Compound & Method & Remark & Substitutional oxygen energy relative to the most stable oxygen state there [eV] & Relative energy of interstitial O, referenced to the most stable O state there [eV] \\
\hline
O diffusion along the Σ11 (113)[1-10] symmetric tilt grain boundary in fcc Ir & PBEsol & the same calculation in r2SCAN missed its lab check & 0.00 & 0.51 \\